Calculated properties

Ge, F at an interstitial site adjacent to F at an interstitial site, at the measured lattice, charge 0, atom: Ge with 4 Ge at 2.39 to 2.45 Å and 1 F at 2.65 Å, 2.6 Å from the defect
functional: PBEsol ΔSCF on r2SCAN geometries
remark: such values missed their lab check; one k-point can split like atoms by about 0.3 eV
Ge 2p core-level shift relative to the perfect crystal: -0.18 eV